Computed values

- fergusonite YNbO4 (C2/c), Co_Nb center, site fraction 1/4: HSE06 theoretical energy gap between occupied and unoccupied states 1.686 eV, total magnetic moment per cell 4 μ_B, largest atomic spin magnetic moment 2.669 μ_B
- γ-GaSe (R3m), Ta_Se center (site 1 of 2), 12.5% Ta doping: HSEsol theoretical energy gap between occupied and unoccupied states 0.038 eV, total magnetic moment per cell 1 μ_B, largest atomic spin magnetic moment 0.768 μ_B
- ordered In0.8Al0.2N (R3m), Se_N center (site 5 of 5), site fraction 1/15: r²SCAN theoretical energy gap between occupied and unoccupied states 0.000 eV
- Ga2NP (P-4m2), neutral Va_Ga center (next to 4 P), supercell of 32 atoms: PBEsol theoretical energy gap between occupied and unoccupied states 0.000 eV
- NaCuZrTe3 (Pnma), Bi_Te center (next to 2 Na and 3 Zr), site fraction 1/24: r²SCAN+D3(BJ)-ATM theoretical energy gap between occupied and unoccupied states 0.000 eV
- GeSe2 (Fdd2), Rh_Ge center (site 2 of 2), site fraction 1/12: PBEsol theoretical energy gap between occupied and unoccupied states 0.100 eV
- TaFe2Al (P4/mmm), Pb_Al center, site fraction 1/8: r²SCAN+SOC theoretical energy gap between occupied and unoccupied states 0.000 eV
- Bi3AsS3 (P21/m), neutral Va_As center, supercell of 28 atoms: LDA theoretical energy gap between occupied and unoccupied states 0.000 eV